First-principles data

## Hg2Zn5S4Se3 (space group Cm), neutral Hg-on-S antisite (site 1 of 4), 42-atom cell, from the pure elements
DFT-PBEsol results
E_f: 4.0 eV

## MoSi2O6 (space group C2/c, no. 15), Cu_i^{×}, 36-atom cell, μi = μi(pure element)
DFT-HSE06 results
remark: doubtful: it includes the strain energy of another functional's geometry
E_f: 0.8 eV

## TiNb2HfO8 (space group Pm, no. 6), V_O^{×} (site 1 of 8), 24-atom cell, μi = μi(pure element)
DFT-r2SCAN results
E_f: 5.6 eV

## BiSrAsO5 (space group P-1, no. 2), V_Sr^{×}, 32-atom cell, μi = μi(pure element)
DFT-HSE06 results
E_f: 11.0 eV

## Co3Ru4Mo (space group Cmm2, no. 35), Ru_Co^{×} (site 2 of 2), 32-atom cell, μi = μi(pure element)
SevenNet-l3i5 (machine-learned potential) results
E_f: 0.0 eV

## Ga3Co4Fe (space group P4/mmm, no. 123), V_Co^{×} (14-fold site), 32-atom cell, μi = μi(pure element)
DFT-r2SCAN results
remark: doubtful
E_f: 0.9 eV

## La5AgS8 (space group I-4), neutral S vacancy (site 2 of 2), 28-atom cell, from the pure elements
BLYP results
remark: doubtful: it includes the strain energy of another functional's geometry
E_f: 2.6 eV

## ZnCdMg2O4 (space group P4/mmm, no. 123), V_Mg^{×} (site 1 of 2), 32-atom cell, μi = μi(pure element)
SevenNet-l3i5 (machine-learned potential) results
E_f: 6.5 eV